tetragonal NiCu (I41/amd, No. 141) by r²SCAN -> reflectivity at 450 nm 60 %, reflectivity at 550 nm 63 %, reflectivity at 633 nm 68 %, reflectivity at 650 nm 68 %
Ca2AlSi2 (Immm) by r²SCAN -> reflectivity at 450 nm 47 %, reflectivity at 550 nm 48 %, reflectivity at 633 nm 48 %, reflectivity at 650 nm 47 %
monoclinic Ta3Nb2W4 (C2/m, No. 12) by r²SCAN -> reflectivity at 450 nm 52 %, reflectivity at 550 nm 55 %, reflectivity at 633 nm 57 %, reflectivity at 650 nm 57 %
LaMgIn2 (P4/mmm) by r²SCAN -> reflectivity at 450 nm 64 %, reflectivity at 550 nm 70 %, reflectivity at 633 nm 70 %, reflectivity at 650 nm 71 %